First-principles data

| Crystal | Space group | Functional | Result |
|---|---|---|---|
| K<sub>2</sub>MoBr<sub>4</sub>F<sub>2</sub> | Fmmm, #69 | r2SCAN+U+rVV10 | number of electrons in occupied 2p states per F atom 5.5; occupied F 2p band centre relative to the VBM -4.06 eV |
| C14H19NO2 | P21 | r2SCAN+rVV10 | number of electrons in occupied 2p states per C atom 2.9; occupied C 2p band centre relative to the VBM -4.55 eV; number of electrons in occupied 1s states per H atom 0.7; occupied H 1s band centre relative to the VBM -4.77 eV; number of electrons in occupied 2p states per O atom 4.6; occupied O 2p band centre relative to the VBM -2.66 eV |
| La<sub>2</sub>AlRhO<sub>6</sub> | Fm-3m, #225 | r2SCAN | number of electrons in occupied 5d states per La atom 1.1; occupied La 5d band centre relative to the VBM -4.27 eV; number of electrons in occupied 4f states per La atom 0.2; occupied La 4f band centre relative to the VBM -3.03 eV; number of electrons in occupied 3p states per Al atom 0.6; occupied Al 3p band centre relative to the VBM -5.87 eV |
| BaZnOTe | Cmcm | r2SCAN+rVV10 | number of electrons in occupied 5s states per Te atom 1.9; occupied Te 5s band centre relative to the VBM -10.72 eV; number of electrons in occupied 5p states per Te atom 5.1; occupied Te 5p band centre relative to the VBM -2.05 eV |
| Sr<sub>2</sub>Cu<sub>4</sub>Ga<sub>3</sub>Ge | P-4m2, #115 | r2SCAN | number of electrons in occupied 4s states per Ge atom 1.6; barycentre of the filled part of the Ge 4s band referenced to the Fermi energy -8.41 eV; number of electrons in occupied 4p states per Ge atom 3.3; barycentre of the filled part of the Ge 4p band referenced to the Fermi energy -2.89 eV |
| PbV<sub>2</sub>O<sub>6</sub> (lead metavanadate) | Pnma, #62 | r2SCAN | number of electrons in occupied 2p states per O atom 4.8; occupied O 2p band centre relative to the VBM -2.61 eV |
| ZnGeAsP | R3m, #160 | r2SCAN | number of electrons in occupied 3d states per Zn atom 10; barycentre of the filled part of the Zn 3d band referenced to the Fermi energy -7.19 eV; number of electrons in occupied 4s states per Ge atom 1.3; barycentre of the filled part of the Ge 4s band referenced to the Fermi energy -10.02 eV; number of electrons in occupied 4p states per Ge atom 2.4; number of electrons in occupied 4s states per As atom 1.7 |
| La<sub>4</sub>Sb<sub>2</sub>PTe | P2/m, #10 | r2SCAN+rVV10 | number of electrons in occupied 5d states per La atom 2.0; number of electrons in occupied 4f states per La atom 0.2; barycentre of the filled part of the La 4f band referenced to the Fermi energy -1.95 eV; number of electrons in occupied 5s states per Sb atom 1.5; barycentre of the filled part of the Sb 5s band referenced to the Fermi energy -8.98 eV; number of electrons in occupied 5p states per Sb atom 3.7 |
| Na<sub>5</sub>Ca<sub>2</sub>Al(PO<sub>4</sub>)<sub>4</sub> | Cc, #9 | r2SCAN | number of electrons in occupied 3p states per Al atom 0.7; occupied Al 3p band centre relative to the VBM -4.85 eV; number of electrons in occupied 3p states per P atom 1.1; occupied P 3p band centre relative to the VBM -4.71 eV; number of electrons in occupied 2p states per O atom 5.1; occupied O 2p band centre relative to the VBM -2.48 eV |
| Zn2NiIrO6 | P21/c | r2SCAN+U | number of electrons in occupied 3d states per Zn atom 9.9; occupied Zn 3d band centre relative to the VBM -5.12 eV; number of electrons in occupied 3d states per Ni atom 8.2; occupied Ni 3d band centre relative to the VBM -3.16 eV; number of electrons in occupied 5d states per Ir atom 6.1; occupied Ir 5d band centre relative to the VBM -4.89 eV |
| CrMo<sub>2</sub>Te<sub>4</sub>Se<sub>2</sub> | R3m, #160 | r2SCAN+rVV10 | number of electrons in occupied 3d states per Cr atom 4.9; barycentre of the filled part of the Cr 3d band referenced to the Fermi energy -2.05 eV; number of electrons in occupied 4d states per Mo atom 5.5; barycentre of the filled part of the Mo 4d band referenced to the Fermi energy -2.21 eV; number of electrons in occupied 5s states per Te atom 1.8; barycentre of the filled part of the Te 5s band referenced to the Fermi energy -11.22 eV |
| MgCr2Se4 | Fd-3m | r2SCAN | number of electrons in occupied 3d states per Cr atom 4.7; occupied Cr 3d band centre relative to the VBM -1.95 eV; number of electrons in occupied 4p states per Se atom 4.8; occupied Se 4p band centre relative to the VBM -2.56 eV |
| TiFeRuSn | F-43m, #216 | r2SCAN | number of electrons in occupied 5s states per Sn atom 1.3; occupied Sn 5s band centre relative to the VBM -9.18 eV; number of electrons in occupied 5p states per Sn atom 2.9; occupied Sn 5p band centre relative to the VBM -4.42 eV |
| KBi(C<sub>2</sub>O<sub>4</sub>)<sub>2</sub>·5H<sub>2</sub>O | Fdd2, #43 | r2SCAN+rVV10 | number of electrons in occupied 3p states per K atom 6.0; occupied K 3p band centre relative to the VBM -11.20 eV; number of electrons in occupied 6s states per Bi atom 1.9; occupied Bi 6s band centre relative to the VBM -8.07 eV; number of electrons in occupied 6p states per Bi atom 1.2; occupied Bi 6p band centre relative to the VBM -5.37 eV |
| Sr<sub>10</sub>TiRu<sub>4</sub>O<sub>20</sub> | I4/mmm, #139 | r2SCAN | number of electrons in occupied 3d states per Ti atom 2.0; barycentre of the filled part of the Ti 3d band referenced to the Fermi energy -4.73 eV; number of electrons in occupied 4d states per Ru atom 5.9; barycentre of the filled part of the Ru 4d band referenced to the Fermi energy -4.04 eV; number of electrons in occupied 2p states per O atom 5.1; barycentre of the filled part of the O 2p band referenced to the Fermi energy -3.77 eV |
| Ta<sub>3</sub>WMo | C2/m, #12 | r2SCAN | number of electrons in occupied 5d states per Ta atom 4.0; barycentre of the filled part of the Ta 5d band referenced to the Fermi energy -2.03 eV; number of electrons in occupied 5d states per W atom 5.0; barycentre of the filled part of the W 5d band referenced to the Fermi energy -2.07 eV; number of electrons in occupied 4d states per Mo atom 5.4; barycentre of the filled part of the Mo 4d band referenced to the Fermi energy -1.97 eV |
| CsCl-type LuRh | - | r2SCAN | number of electrons in occupied 5d states per Lu atom 2.0; barycentre of the filled part of the Lu 5d band referenced to the Fermi energy -2.83 eV; number of electrons in occupied 4f states per Lu atom 14; barycentre of the filled part of the Lu 4f band referenced to the Fermi energy -4.60 eV; number of electrons in occupied 4d states per Rh atom 8.4; barycentre of the filled part of the Rh 4d band referenced to the Fermi energy -2.72 eV |
| Sr<sub>2</sub>Au<sub>6</sub>GaSi | R-3m, #166 | r2SCAN | number of electrons in occupied 5d states per Au atom 9.7; barycentre of the filled part of the Au 5d band referenced to the Fermi energy -4.96 eV; number of electrons in occupied 4s states per Ga atom 1.3; barycentre of the filled part of the Ga 4s band referenced to the Fermi energy -7.60 eV; number of electrons in occupied 4p states per Ga atom 3.0; barycentre of the filled part of the Ga 4p band referenced to the Fermi energy -3.40 eV |
| CaCuPtO<sub>4</sub> | Imma, #74 | r2SCAN+U | number of electrons in occupied 3d states per Cu atom 9.2; occupied Cu 3d band centre relative to the VBM -3.59 eV; number of electrons in occupied 5d states per Pt atom 7.6; occupied Pt 5d band centre relative to the VBM -3.72 eV; number of electrons in occupied 2p states per O atom 5.1; occupied O 2p band centre relative to the VBM -3.55 eV |
| SrLaPt2Zn2 | P-3m1 | r2SCAN | number of electrons in occupied 3d states per Zn atom 10; barycentre of the filled part of the Zn 3d band referenced to the Fermi energy -7.46 eV |
| LaYAg<sub>2</sub>As<sub>4</sub> | P4mm, #99 | r2SCAN | number of electrons in occupied 4s states per As atom 1.6; barycentre of the filled part of the As 4s band referenced to the Fermi energy -10.53 eV; number of electrons in occupied 4p states per As atom 3.7; barycentre of the filled part of the As 4p band referenced to the Fermi energy -2.55 eV |
| Nb<sub>3</sub>P | P4<sub>2</sub>/n, #86 | r2SCAN | number of electrons in occupied 4d states per Nb atom 4.3; barycentre of the filled part of the Nb 4d band referenced to the Fermi energy -2.36 eV; number of electrons in occupied 3p states per P atom 3.5; barycentre of the filled part of the P 3p band referenced to the Fermi energy -4.97 eV |
| CePd2In | P63/mmc | r2SCAN | number of electrons in occupied 5s states per In atom 1.2; barycentre of the filled part of the In 5s band referenced to the Fermi energy -5.94 eV; number of electrons in occupied 5p states per In atom 2.0; barycentre of the filled part of the In 5p band referenced to the Fermi energy -2.59 eV |
| La2RuPd | P4/mmm | r2SCAN | number of electrons in occupied 5d states per La atom 2.1; barycentre of the filled part of the La 5d band referenced to the Fermi energy -2.23 eV; number of electrons in occupied 4f states per La atom 0.2; barycentre of the filled part of the La 4f band referenced to the Fermi energy -1.70 eV; number of electrons in occupied 4d states per Ru atom 7.4; barycentre of the filled part of the Ru 4d band referenced to the Fermi energy -1.67 eV |
| C<sub>2</sub>H<sub>9</sub>BKN | P2<sub>1</sub>/c, #14 | r2SCAN+rVV10 | number of electrons in occupied 3p states per K atom 6.0; occupied K 3p band centre relative to the VBM -13.10 eV; number of electrons in occupied 2p states per B atom 2.4; occupied B 2p band centre relative to the VBM -3.17 eV; number of electrons in occupied 2p states per C atom 3.1; occupied C 2p band centre relative to the VBM -5.62 eV |
| ScRh<sub>2</sub>IrB | P4/mmm, #123 | r2SCAN | number of electrons in occupied 2p states per B atom 2.5; barycentre of the filled part of the B 2p band referenced to the Fermi energy -5.04 eV |
| K<sub>2</sub>CdZn<sub>2</sub>S<sub>4</sub> | C2/m, #12 | r2SCAN | number of electrons in occupied 3p states per K atom 6.0; occupied K 3p band centre relative to the VBM -13.66 eV; number of electrons in occupied 4d states per Cd atom 10; occupied Cd 4d band centre relative to the VBM -7.92 eV; number of electrons in occupied 3d states per Zn atom 10; occupied Zn 3d band centre relative to the VBM -6.44 eV |
| Rh6Ga5Sn | Cmmm | r2SCAN | number of electrons in occupied 4d states per Rh atom 8.4; barycentre of the filled part of the Rh 4d band referenced to the Fermi energy -2.98 eV; number of electrons in occupied 4s states per Ga atom 1.0; barycentre of the filled part of the Ga 4s band referenced to the Fermi energy -7.99 eV; number of electrons in occupied 4p states per Ga atom 2.0; barycentre of the filled part of the Ga 4p band referenced to the Fermi energy -4.71 eV |
| NiPd<sub>4</sub>Pt<sub>2</sub> | Cmmm, #65 | r2SCAN | number of electrons in occupied 3d states per Ni atom 8.7; barycentre of the filled part of the Ni 3d band referenced to the Fermi energy -2.19 eV; number of electrons in occupied 4d states per Pd atom 9.3; barycentre of the filled part of the Pd 4d band referenced to the Fermi energy -2.79 eV; number of electrons in occupied 5d states per Pt atom 8.9; barycentre of the filled part of the Pt 5d band referenced to the Fermi energy -3.17 eV |
| La4PtPTe2 | P2/m | r2SCAN+rVV10 | number of electrons in occupied 5d states per La atom 2.1; number of electrons in occupied 4f states per La atom 0.2; barycentre of the filled part of the La 4f band referenced to the Fermi energy -2.43 eV; number of electrons in occupied 5d states per Pt atom 8.9; barycentre of the filled part of the Pt 5d band referenced to the Fermi energy -3.57 eV; number of electrons in occupied 3p states per P atom 3.8 |
| Ir4Ag2B3 | Amm2 | r2SCAN | number of electrons in occupied 5d states per Ir atom 7.9; barycentre of the filled part of the Ir 5d band referenced to the Fermi energy -3.70 eV; number of electrons in occupied 4d states per Ag atom 9.8; barycentre of the filled part of the Ag 4d band referenced to the Fermi energy -4.55 eV; number of electrons in occupied 2p states per B atom 2.5; barycentre of the filled part of the B 2p band referenced to the Fermi energy -5.26 eV |
| Mg<sub>2</sub>Zn<sub>2</sub>Al | P4/mbm, #127 | r2SCAN | number of electrons in occupied 3d states per Zn atom 10; barycentre of the filled part of the Zn 3d band referenced to the Fermi energy -7.77 eV; number of electrons in occupied 3p states per Al atom 3.5; barycentre of the filled part of the Al 3p band referenced to the Fermi energy -2.91 eV |